| formula | system | method | remark | surface reaction energy ΔE, each adsorbate in its own cell [eV] |
|---|---|---|---|---|
| O₂(ads) → 2 O(ads) on Cp-covered Rh(111) (1.9 Cp nm⁻²) | slab area 1.57 × 10⁻¹⁴ cm² per cell | r²SCAN+rVV10//rev-vdW-DF2 | not checked against measurements; the slab's lower magnetic state isn't used | -2.72 |